palladium monosilicide (space group P213), (100) face
functional: r2SCAN
workfunction: 4.8 eV

Ge2Y3 (space group P4/mbm), (221) face
functional: r2SCAN
workfunction: 3.4 eV

V3CrC (space group C2/m), (010) surface, no spin
functional: r2SCAN
workfunction: 4.7 eV

Pt5GaP (space group P4/mmm), (112) surface
functional: r2SCAN
workfunction: 5.3 eV

TiMoN2 (space group P63/mmc), (10-10) surface
functional: r2SCAN
workfunction: 4.4 eV

Mg2MnGa3 (space group Cmcm), (112) surface
functional: r2SCAN
workfunction: 3.8 eV

Au3Ca3In (space group Cmcm), (011) face
functional: r2SCAN
workfunction: 3.0 eV

B2 RuTi (space group Pm-3m), (210) face
functional: r2SCAN
workfunction: 3.9 eV

Al5Sr (space group P6/mmm), (11-22) face
functional: r2SCAN+rVV10
workfunction: 3.9 eV

Ga2Mo2Nb (space group P4/mbm), (211) face
functional: r2SCAN+rVV10
workfunction: 4.5 eV

AuZn2Zr (space group Fm-3m), (331) face
functional: r2SCAN
workfunction: 4.3 eV

AsNiRh (space group P4/nmm), (110) face, no spin
functional: r2SCAN
workfunction: 4.7 eV

La5Sb4I (space group Immm), (105) surface
functional: r2SCAN+rVV10
workfunction: 3.2 eV

Mg4NiSn (space group Immm), (010) face, no spin
functional: r2SCAN
workfunction: 3.6 eV

MgCu3 (space group Pmmn), (121) surface
functional: r2SCAN
workfunction: 4.1 eV

eta2-AlCu, (010) face
functional: PBEsol
workfunction: 4.7 eV

AlAuZn (space group Fddd), (100) face
functional: r2SCAN
workfunction: 4.5 eV

Co8Ir (space group I4/mmm), (211) face
functional: r2SCAN
workfunction: 4.7 eV

GePrZn (space group P63/mmc), (10-14) face
functional: r2SCAN
workfunction: 3.6 eV

Ca2In3Sn3 (space group Pmmm), (112) face
functional: r2SCAN
workfunction: 3.7 eV

Hf3MgN (space group Pm-3m), (221) face
functional: r2SCAN
workfunction: 3.8 eV

GaTa2 (space group I4/mcm), (101) face
functional: r2SCAN
workfunction: 4.1 eV

Al3Ca2Si (space group R-3m), (20-25) face
functional: r2SCAN
workfunction: 3.2 eV

NPSc3 (space group Cmcm), (023) face
functional: r2SCAN+rVV10
workfunction: 3.4 eV

AsPo2SiZr2 (space group P-4m2), (001) face
functional: r2SCAN
workfunction: 4.3 eV

lanthanum diantimonide (space group Cmce), (112) face
functional: r2SCAN+rVV10
workfunction: 4.1 eV

MnCuAl2 (space group P4/mmm), (102) surface
functional: r2SCAN
workfunction: 4.6 eV

PSn3Zr5 (space group P63/mcm), (10-10) face
functional: r2SCAN
workfunction: 4.3 eV

PPt5Zn (space group P4/mmm), (113) face
functional: r2SCAN
workfunction: 5.3 eV

Ge2Ti3 (space group P4/mbm), (211) face
functional: PBEsol
workfunction: 4.1 eV

C4Ta2Ti3 (space group C2/m), (20-3) face
functional: r2SCAN
workfunction: 3.9 eV

AsPo2Ti2 (space group R-3m), (0001) face
functional: r2SCAN+rVV10
workfunction: 4.6 eV